Computed values

When a surface Al atom (bonded to 6 Ni and 2 Al, and to F of the adsorbate; 0.1 Å above the adsorbate-free surface's top heavy atom) beside reacted CF2 (split into CF (on Al and Ni) and F (on Al)) on bare NiAl(110) (coverage 1.08 per nm²) is calculated with RPBE ΔSCF on r2SCAN+rVV10 geometries (remark: its lab check passed, but had no case like this; its calibration, in a metal, may not carry over; other products may be lower), the Al 2p3/2 XPS peak position on a Fermi-referenced binding-energy scale calibrated with one measured line is 72.95 eV.

When the reaction Rh(C2H4)2(Cp)* + H* → Rh(C2H4)2* + CpH* on Rh(211) is calculated with harmonic transition-state theory on r2SCAN+rVV10//rev-vdW-DF2 (remark: the same calculation in rev-vdW-DF2 missed its lab check on barriers; only an estimate, as no saddle converged; the slab's lower magnetic state isn't used), the log10(k<sub>f</sub>/s⁻¹) at 200 °C, per site at unit coverages is 4.7, the log10(k<sub>f</sub>/s⁻¹) at 300 °C, per site at unit coverages is 6.2 and the log10(k<sub>f</sub>/s⁻¹) at 400 °C, per site at unit coverages is 7.4.

When gaseous Si3H8 (name: trisilane) is calculated with binary-encounter-Bethe (BEB) theory on Hartree-Fock orbitals with an ωB97M-V threshold (remark: not checked against measurements), the maximum of the total ionization cross section σ<sub>ion</sub>(E) for electron collisions is 12.9 Å² and the electron energy E<sub>max</sub> at peak ionization cross section is 59 eV.

We ran rev-vdW-DF2 with HSE06 band edges on the As interstitial in Ta<sub>3</sub>N<sub>5</sub> (space group Cmcm) (with the pure elements as reservoirs) (remark: a lower state may be missing; not checked against measurements) and found that its E<sub>form</sub> (E<sub>F</sub> at midgap) is 1.26 eV and its most stable charge state with the Fermi level at midgap is 3 e.

We ran LAK on rutile OsO<sub>2</sub> (r2SCAN structure) and found that its average Fermi velocity is 4.22 ×10⁵ m/s.

We ran r2SCAN+rVV10 on r2SCAN geometries on an extra Na atom in amorphous SiO2 of low density (charge +1, mean over cells) (remark: not checked against measurements; the glass is a bond-switching model) and found that its activation barrier for moving 10 Å from the ground-state site is 0.45 eV.

We ran optB88-vdW//r2SCAN+rVV10 on the reaction O-H* + Mo(PhEt)2 → O-Mo(PhEt)(PhEt·H)* (Mo(PhEt)2 = bis(ethylbenzene)molybdenum) at a full inhibitor layer of bis(dimethylamino)dimethylsilane (bound by SiMe2(NMe2)2 + H* → SiC4H12N* + C2H7N; 1.8 per nm²), less one molecule per cell, on OH-terminated amorphous Al<sub>2</sub>O<sub>3</sub> (7.2 OH nm⁻²) (1.11 nm² cell) (remark: not checked against measurements; an unconfirmed saddle; one patch of a glass that a learned potential made; the slab has a lower form) and found that its E<sub>TS</sub> relative to the separated reactants is 0.01 eV and its transition-state destabilization by the inhibitor (positive if raised), inhibited minus uninhibited surface at their respective best sites is -0.02 eV.

When polar Pca2₁ orthorhombic HfO<sub>2</sub> (stress-free) is calculated with DFT-LDA, the a lattice parameter is 5.182 Å, the lattice parameter b is 4.977 Å and the lattice parameter c is 4.997 Å.

When the etch step (*O)2SiF2 + HF(g) → (*O)SiF3 + *OH (HF breaking the Si-O back bond; once the site has reacted with 1 HF) on amorphous SiO<sub>2</sub> (4.1 OH/nm²) (at a site where one Si atom starts bonded to F at 1.57, F at 1.57, O at 1.61, O at 1.61 Å, 1.45 nm² cell) is calculated with r2SCAN+rVV10 (remark: not checked against measurements; one patch of a glass that a learned potential made; one site of one small amorphous model; the surface is metastable, as it has a lower form), the E<sub>ads</sub> of the reactant prior to reaction (more negative = stronger binding) is -0.76 eV, the product energy with respect to the separated reactants is -0.60 eV and the reaction energy ΔE = E(product) − E(separated reactants), most favorable site found is -0.66 eV.

When the aqueous cleavage of the Si-O bond of Si(CH2Cl)(OH)2-OSiH3 (a cluster model of a low-k film or a silane's monolayer) by water (helped by H3PO4) (3 further explicit waters, etchant at 1 mol/L, associative path) is calculated with r2SCAN-D4/SMD//B3LYP-D4 (remark: this method missed its lab check), the Gibbs energy of activation at 25 °C taken as the largest increase from the reactants or any preceding minimum is 76.6 kJ mol⁻¹ and the log10 of the Eyring rate constant per bond (s⁻¹) at 25 °C and 1 M etchant is -0.6.

When a free-standing (100) film of 3 cation layers cut from rutile (P42/mnm) TiO2 (bare) is calculated with r2SCAN+rVV10 (remark: this method missed its lab check), the interlayer relaxation between cation layers 1 and 2 relative to the bulk (numbered from the surface, averaged over both faces) is -1.9 %.

When a vacancy–H defect pair (V<sub>Si</sub>–H<sub>i</sub>) in 4H-SiC (4H polytype, charge -1, spin 1, on the hexagonal site of Si, about C3v symmetry, nucleus: C with 1 H at 1.10 Å and 3 Si at 1.86 Å, 3.31 Å from the atom with the most spin) is calculated with r2SCAN on HSE06 geometries (remark: in a test radical the isotropic part was over 25% off the all-electron value), the A<sub>iso</sub>(¹³C) is -4.73 MHz and the axial component b of the carbon-13 hyperfine tensor (A∥ = a + 2b) is -0.05 MHz.

We ran PBE0-D3(BJ) on the gas-phase reaction Zr(MeCp)(OH)3 → Zr(MeCp)(OH)2 + OH (remark: not checked against measurements) and found that its enthalpy of bond dissociation at 298 K is 477.5 kJ mol⁻¹ and its ΔS(298 K, 1 bar) for the reaction is 158 J/(mol K).

When an In atom (bonded to 6 O at 2.08 to 2.35 Å) (the higher in coupling of 2 such) in In-Ga-O in the amorphous phase (In:Ga at. ratio 2:1) (defect-free, quenched sample 2) is calculated with r²SCAN (remark: such values missed their lab check, which had only other elements; a learned potential made the glass), the ¹¹⁵In NMR quadrupolar coupling parameter C_Q is 197 MHz and the asymmetry η<sub>Q</sub> of the quadrupole coupling tensor is 0.34.

We ran PBE0-D3(BJ) on the gas-phase reaction Ge(vinyl)Cl3 → GeHCl3 + C2H2 (remark: not checked against measurements) and found that its single-step enthalpy barrier at 298 K is 397.3 kJ mol⁻¹ and its one-step activation entropy at 298 K and 1 bar is -3 J/(mol K).

We ran ωB97M-V/C-PCM//B3LYP-D4 on the aqueous reaction of HF with Hf(OH)<sub>3</sub>-NH<sub>2</sub> (a model cluster for the oxidised surface of hafnium nitride) that breaks the Hf–N bond (3 further explicit waters, etchant at 1 mol/L, a path on which the metal first binds the new group) (remark: this method missed its lab check; the metal has fewer neighbors than in many solids, so may react far more easily than its film; the metal may hold too few waters; ωB97M-V's barriers on metals are below measured ones) and found that its Gibbs energy of activation at 25 °C taken as the largest increase from the reactants or any preceding minimum is 69.0 kJ mol⁻¹ and its log10 of the Eyring rate constant per bond (s⁻¹) at 25 °C and 1 M etchant is 0.7.

When an O atom (neighbours Ga at 1.87 Å (which has 4 O), Ga at 1.97 Å (5 O), In at 2.11 Å (3 O); 3.3 Å from the defect) at an O vacancy holding one H (charge 0; as H on metal; the missing O was bonded to 3 Ga; nearest metals Ga at 1.8 Å, In at 2.0 Å, Ga at 2.7 Å, Ga at 3.3 Å and Ga at 3.4 Å) in In-Ga-O in the amorphous phase (In:Ga at. ratio 1:1) is calculated with r²SCAN (remark: a learned potential made the glass; this form is never the stable one in HSE06), the atomic s spin population ρ<sub>s</sub> in the PAW sphere is 0.002 electrons and the α minus β p-electron population in the atom's PAW sphere is 0.059 electrons.

When oxidative attack of HO<sub>2</sub>⁻ on the Ge–H bond of the germanium model cluster GeH(GeH<sub>3</sub>)<sub>2</sub>-H in water (2 further explicit waters, etchant at 1 mol/L, one-step oxidation) is calculated with LC-ωPBE-D3(BJ)/SMD//B3LYP-D4 (remark: this method missed its lab check; B3LYP-D4 and ωB97M-V disagree, so the saddle may be misplaced; ωB97M-V's barriers for Ge and SiGe are far above those from measured etch rates), the Gibbs energy of activation at 25 °C taken as the largest increase from the reactants or any preceding minimum is 165.1 kJ mol⁻¹ and the log10 of the Eyring rate constant per bond (s⁻¹) at 25 °C and 1 M etchant is -16.1.

We ran r2SCAN+rVV10 on the reaction MoCp2H2 → MoH2(C5H5)* + C5H5* (MoCp2H2 = bis(cyclopentadienyl)dihydridomolybdenum) at a full inhibitor layer of aniline (bound by aniline → C6H6N* + ½ H2; 4.5 per nm²) on clean TiN(100) surface (1.78 nm² cell) (remark: not checked against measurements; from a constrained structure, not a true saddle; the inhibitors move aside, over an unknown barrier) and found that its E<sub>TS</sub> relative to the separated reactants is 3.99 eV and its transition-state destabilization by the inhibitor (positive if raised), inhibited minus uninhibited surface at their respective best sites is 6.06 eV.

We ran GGA-PBEsol on the (-121) twin boundary in monoclinic ZrO2 (remark: not checked against measurements; a lower structure may exist) and found that its W<sub>sep</sub> (work of separation) is 1.68 J/m^2.

When In-site Ir in zinc-blende InP (space group F-43m) (net spin 1 μB at charge +1 and 2 μB at charge 0) is calculated with r²SCAN (remark: the spin is unsure), the offset ΔQ of the potential energy curve minima for charge states +1 and 0 is 2.39 amu^½ Å and the largest single-atom relaxation between charge states +1 and 0 is 0.10 Å.

We ran B2GP-PLYP-D3(BJ)//ωB97X-D3(BJ) on the Sn⁺ + S⁻ ion-pair channel in gas-phase electron–SnS collisions (remark: not checked against measurements) and found that its thermodynamic threshold energy at 0 K is 9.93 eV.

When an O atom (bonded to 2 In, 1 Ga and 1 Zn; 3.61 Å from the defect) at an O vacancy holding one H (charge +1; as H on metal; the missing O was bonded to 3 In and 1 Ga; nearest metals Ga at 1.9 Å, In at 2.2 Å, In at 2.4 Å, In at 2.6 Å and Ga at 3.6 Å) in InGaZnO<sub>4</sub> in the amorphous phase is calculated with LAK on r2SCAN geometries (remark: such values missed their lab check; a learned potential made the glass), the C_Q (e²qQ/h) of ¹⁷O is 3.82 MHz.

We ran scalar-relativistic ωB97M-V on a pair of neutral Y and Pb atoms in vacuum (lowest electronic state found, relative to the separate atoms) (remark: not checked against measurements; lacks spin-orbit coupling, which matters here) and found that its pair interaction energy at an interatomic distance of 1.8 Å is 12.51 eV, its pair interaction energy at an interatomic distance of 2 Å is 5.047 eV, its pair interaction energy at an interatomic distance of 2.2 Å is 1.515 eV, its pair interaction energy at an interatomic distance of 2.4 Å is -0.193 eV and its pair interaction energy at an interatomic distance of 2.6 Å is -1.173 eV.